Computed values

| Compound | Space group | System | Theory | Remark | Result | experiment |
|---|---|---|---|---|---|---|
| Y2ThGeON4 | I4/mcm | - | r²SCAN+U ΔSCF, scaled to measurement | - | estimated position of the lowest-energy 4f–5d absorption of trivalent cerium 1.83 eV | - |
| Al8Ga5MgSr3Li3N16 | P1, No. 1 | - | r2SCAN | - | mass density 4.26 g/cm3; decomposition energy (negative if stable) 87 meV/atom; crystal binding energy relative to isolated atoms 4.71 eV/atom | - |
| Ni3Th3Sb4 | I-43d, No. 220 | (321)-oriented surface, non-spin-polarized | r2SCAN | may be polar | E_surf 1.4 J m-2 | - |
| ordered Mg0.75Zn0.25O | R-3m, No. 166 | (01-18)-oriented surface | r2SCAN | - | E_vac − E_VBM 5.1 eV | - |
| VCu3O4 | P-1, No. 2 | - | r²SCAN+U | - | bulk modulus K 112 GPa | - |
| Al2BeGeAs4 | I-4, No. 82 | - | r²SCAN+rVV10 | - | volume per atom 21 Å^3/atom | - |
| Zn18ScLa17Si18 | P-62m, No. 189 | - | PBEsol | - | enthalpy of formation -0.6 eV/atom | - |
| scheelite-type MoCaO4 | I41/a, No. 88 | - | r²SCAN+U | - | bulk modulus K 85 GPa | bulk modulus = 81.5 GPa (scheelite, 298 K, isothermal, K' fixed at 4, high-pressure X-ray diffraction) |
| half-Heusler NiVSb | - | (311)-oriented surface | r2SCAN | on the Ni side of (311), nearest to Ni | r2SCAN activation energy for dissociation of adsorbed H2 0.28 eV; r2SCAN transition-state energy for H2 dissociation -0.31 eV; EFS(H2 dissociation, adjacent fragments, r²SCAN) -1.28 eV | - |
| Sn12Ge11TeO48 | P2/m | - | the Wannier-Mott model (r²SCAN, capped by the Bethe-Salpeter equation) | by the Wannier-Mott model | theoretical exciton binding energy included in the optical gap 0.33 eV | - |
| ZnCdCa3As2S2 | R3m, No. 160 | - | HSE06 | - | theoretical minimum direct band gap 1.76 eV; theoretical E_gap with SO coupling 1.51 eV | - |
| YLaSiPoO4 | Pbcm, No. 57 | - | r2SCAN | - | volume per atom 16 Å^3/atom | - |
| AsS3 | P321, No. 150 | - | G0W0 with spin-orbit coupling | - | theoretical band-gap energy 3.4 eV | - |
| BiMgLi7 | P3m1, No. 156 | (01-11)-oriented surface | r²SCAN+rVV10 | - | E_surf 0.6 J m-2 | - |
| AlZn2CuSe4 | I-42m, No. 121 | - | r²SCAN+rVV10 | - | mass density 5.09 g/cm3; decomposition energy (negative if stable) -1 meV/atom; crystal binding energy relative to isolated atoms 3.53 eV/atom | - |
| MnAs4O7 | P1, No. 1 | - | r²SCAN+U | - | bulk modulus K 17 GPa | - |